Calculated properties

Task: estimate the PBEsol result for the (100) surface of K2CuNbS4 (space group Fddd) (6.9 Å film).
Answer: surface energy 1.09 J/m²

Q: What does HISS give for a Bi2CsF7(1 0 0) slab (space group Cmmm) (film thickness 3.6 Å) (remark: doubtful: it includes the strain energy of another functional's geometry)?
A: The surface energy is 0.25 J/m².

Q: What does HSE06 give for a strontium peroxide(1 0 0) slab (space group Immm) (film thickness 10.5 Å)?
A: The surface energy is 0.82 J/m².

Q: What does MACE-MPA-0 (machine-learned potential) give for a Ga2OY4(1 0 0) slab (space group I4/mmm) (film thickness 6.7 Å)?
A: The surface energy is 0.93 J/m².

Q: What does HSE06 give for a C3Ti2W2(0 1 0) slab (space group C2/m) (film thickness 7.6 Å) (remark: doubtful: it includes the strain energy of another functional's geometry)?
A: The surface energy is 3.60 J/m².

Q: What does MS0 give for an AgO2Pd(0 0 1) slab (space group P2/m) (film thickness 19.6 Å) (remark: doubtful: it includes the strain energy of another functional's geometry)?
A: The surface energy is 0.95 J/m².

Q: What does PBEsol give for an ordered Ga0.25Al0.75As0.75Sb0.25(11-20) slab (space group P3m1) (film thickness 10.2 Å)?
A: The surface energy is 0.59 J/m².

Task: estimate the EAM (force field) result for a Fe2Ni2PdPt(1 0 1) slab (space group P4/mmm) (film thickness 7.7 Å).
Answer: surface energy 2.06 J/m²

Task: estimate the PET-OMAD-S (machine-learned potential) result for an ordered Rb0.5Li0.5Br(1 0 0) slab (space group Immm) (film thickness 10.7 Å).
Answer: surface energy 0.24 J/m²

Task: estimate the HISS result for the (10-11) surface of Au2Sn3 (space group R-3c) (11.7 Å film) (remark: doubtful: it includes the strain energy of another functional's geometry).
Answer: surface energy 0.49 J/m²

Task: estimate the PET-OMAD-S+D3(BJ) (machine-learned potential) result for the (010) surface of GaAl2PSb2 (space group Cm) (4.2 Å film).
Answer: surface energy 0.81 J/m²

Q: What does PET-MAD-S 1.6 (machine-learned potential) give for an AuGa2SnSr(1 0 0) slab (space group Imm2) (film thickness 8.7 Å)?
A: The surface energy is 0.71 J/m².